crystal	space group	theory	result	experiment
N30 Pm30 S1 Sn1	R-3, no. 148	HSEsol	volumetric mass density 8.15 g/cm³; formation energy with respect to competing phases 39 meV/atom	-
Al1 La2 O10 Ta2 Tl1	C2/c, no. 15	r²SCAN	volumetric mass density 7.76 g/cm³; cohesive energy Ec 6.82 eV per atom	-
Os1 Si1	Pm-3m, no. 221	r²SCAN	volumetric mass density 14.33 g/cm³; cohesive energy Ec 6.74 eV per atom; electronic density of states at the Fermi level N(EF) 0.131 per eV per atom	density 13.98 g/cm³ (CsCl type)
Ac3 Ge1 S2	C2/c, no. 15	r²SCAN	volumetric mass density 7.33 g/cm³; formation energy with respect to competing phases -10 meV/atom; cohesive energy Ec 5.31 eV per atom; electronic density of states at the Fermi level N(EF) 0.29 per eV per atom	-